First-principles data

RhFe3Zn2O8 (space group R-3m); r2SCAN+U and HSE06; band center of the strongest IR absorption: 356 cm^-1; integrated molar absorption coefficient of the strongest IR band: 3203 km/mol; combined IR intensity of all vibrational modes: 9764 km/mol; highest polar LO phonon frequency: 654 cm^-1
tetragonal YLF; DFT-r2SCAN; band center of the strongest IR absorption: 450 cm^-1; integrated molar absorption coefficient of the strongest IR band: 504 km/mol; combined IR intensity of all vibrational modes: 1826 km/mol; highest polar LO phonon frequency: 587 cm^-1